Formula, Symmetry, System, Method, Remark, Result, experiment
zinc fluorotitanate (ZnTiF6), Fm-3m, -, vdW-DF, -, "Poisson's ratio from the Hill-averaged bulk and shear moduli 0.343; speed of sound (longitudinal, polycrystalline) 5.890 km/s; transverse sound velocity v_t of the polycrystalline aggregate 2.878 km/s; elastic-constant Debye temperature T_D 384.3 K", -
AgAlY, Imm2, -, DFT (r2SCAN), -, "mean density of states in a window of roughly ±0.2 eV centred on E_F 0.471 states/eV per atom; G_H 45.62 GPa; VRH Young's modulus 115.2 GPa; Poisson's ratio from the Hill-averaged bulk and shear moduli 0.263; speed of sound (longitudinal, polycrystalline) 4.960 km/s; transverse sound velocity v_t of the polycrystalline aggregate 2.815 km/s", -
HgLi2S2SnTe2, Fmm2, -, hybrid DFT (HSE06), -, computed electronic band gap 1.1 eV, -
In2Al6AsPSb6, Cm, -1.5% biaxial strain in the (001) plane, hybrid DFT (HSE06), -, computed smallest direct gap 0.750 eV; E_strained − E_unstrained 5.141 meV/atom; half-trace of the in-plane stress tensor (compression negative) -1.957 GPa, -
Sb2S3, R-3c, -, DFT (PBEsol), doubtful: it relaxed to a cell whose proportions differ from the given one's by over 8%, computed electronic band gap 0.6 eV, "Sb2S3 (orthorhombic): band gap 1.7 eV (0 K, approximate)"
AuNiSn8, C222, "(001) biaxial strain, ε = -2%", DFT (r2SCAN), -, unit-cell parameter a 6.315 Å; b-axis lattice constant 11.33 Å; lattice parameter c 6.543 Å; theoretical density 8.553 g/cm^3; avg. NN distance r_NN 2.712 Å; shortest Sn–neighbor distance in the first coordination shell 2.673 Å, -
elemental chlorine (Cl), I4/m, -, HSE06+D3, doubtful: two programs disagree under rev-vdW-DF2, computed smallest direct gap 4.350 eV, -
CuAl3P2Te2, P-4m2, -, DFT (r2SCAN), -, electron effective mass 0.40 m_e, -
chromium ditelluride (CrTe2), C2/m, ↑↑↓ spin order, mBEEF, -, mean density of states in a window of roughly ±0.4 eV centred on E_F 0.519 states/eV per atom; spin polarisation of the electronic states near the Fermi level 9.10 %; highest spin magnetic moment among all atomic sites 3.103 μB, -
RuPt, Pm-3m, -, DFT (r2SCAN), -, theoretical density 16.63 g/cm^3; avg. NN distance r_NN 2.678 Å; unit-cell parameter a 3.092 Å; mean distance d_avg of the 8 nearest atoms from the Pt site 2.678 Å, -
CsF5Pb2, I4/mmm, -, rev-vdW-DF2, -, volume 20 Å³ per atom, -
Sc2AlSb, Cmcm, on the lattice of Sc2SnSb, DFT (PBEsol), -, elastic-constant Debye temperature T_D 306.9 K, -
ScIn2AlN4, I4/mmm, -, DFT (r2SCAN), -, electron effective mass 0.17 m_e, -
AlCuRu, Imma, uniaxial strain ε = +0.5% along [001], DFT (PBEsol), -, total magnetic moment per atom 0.2 Bohr magnetons per atom, -
ordered Mg0.5Cd0.5S, P3m1, "(10-10) biaxial strain, ε = +2%", DFT-LDA, -, volume 23 Å³ per atom, -
Ga4Ir2Sc, R-3m, -, hybrid DFT (HSE06), -, heat of formation -0.7 eV/atom, -
Ba2GaNbO6, P4/mmm, -, DFT (r2SCAN), -, computed electronic band gap 1.0 eV, -
CdS4Sn4Te, I4/m, using the Pb4CdS4Te cell parameters, SG4, -, mean density of states in a window of roughly ±0.2 eV centred on E_F 0.041 states/eV per atom, -
Co3Pt5, Cmmm, alternating spin-up and spin-down (100) planes, SOGGA11, -, mean density of states in a window of roughly ±0.4 eV centred on E_F 1.494 states/eV per atom; highest spin magnetic moment among all atomic sites 1.984 μB; energy relative to the ferromagnetically initialized state 41.82 meV per Co atom, -
AgErIn, P-62m, -, DFT (PBEsol), -, mean density of states in a window of roughly ±0.2 eV centred on E_F 2.800 states/eV per atom; spin polarisation of the electronic states near the Fermi level -75.66 %; highest spin magnetic moment among all atomic sites 2.503 μB, -
ordered Mg0.25Hg0.75S, R3m, "(0001) biaxial strain, ε = +2.4%", BLYP+D3(BJ), -, E_strained − E_unstrained 7.605 meV/atom; half-trace of the in-plane stress tensor (compression negative) 1.963 GPa, -
W2N3I3, Pm, -, rev-vdW-DF2, -, volume 24 Å³ per atom, -
B6Cr2Ni21, Fm-3m, -, DFT (PBE), -, total magnetic moment per atom 0.2 Bohr magnetons per atom, -
F4KSb, C2, -, mBJ, doubtful, electron effective mass 1.72 m_e, -